| Formula | Space group | Case | Theory | Remark | Result |
|---|---|---|---|---|---|
| NbW3 | Immm, No. 71 | - | r2SCAN+SOC | doubtful: the average over energy may be far from the value at the Fermi level itself, and can even change the other way | mean density of states in a window of roughly ±0.4 eV centred on E_F 0.390 states/eV per atom |
| ordered W0.25Mo0.75P1.5As0.5 | Cm, No. 8 | - | DFT-r2SCAN | - | mean density of states in a window of roughly ±0.4 eV centred on E_F 0.178 states/eV per atom |
| Mn2Co3Ga | P-3m1, No. 164 | - | DFT-r2SCAN | - | mean density of states in a window of roughly ±0.4 eV centred on E_F 0.802 states/eV per atom; spin polarization near the Fermi level 24.65 %; maximum local spin moment 3.087 Bohr magnetons |
| Hf4Ti3C3N4 | R3m, No. 160 | - | rMS-RPBEl | - | mean density of states in a window of roughly ±0.4 eV centred on E_F 0.300 states/eV per atom |
| HfMo3Se2Te6 | P3m1, No. 156 | Bi(Te) center (site 5 of 6), substitution level 1/24 | DFT-r2SCAN | - | mean density of states in a window of roughly ±0.4 eV centred on E_F 0.294 states/eV per atom |
| Ti5Ni3 | P4/mmm, No. 123 | Sc(Ti) center (14-fold site), substitution level 1/20 | r2SCAN+rVV10 | - | mean density of states in a window of roughly ±0.4 eV centred on E_F 0.991 states/eV per atom |
| La6As2SbBi3 | P-1, No. 2 | - | DFT-PBEsol | - | mean density of states in a window of roughly ±0.4 eV centred on E_F 0.236 states/eV per atom |
| Sc4RhPd2Au | R-3m, No. 166 | Pd(Au)[0] center, cell size N_atoms = 32 | HSEsol | - | mean density of states in a window of roughly ±0.4 eV centred on E_F 0.483 states/eV per atom |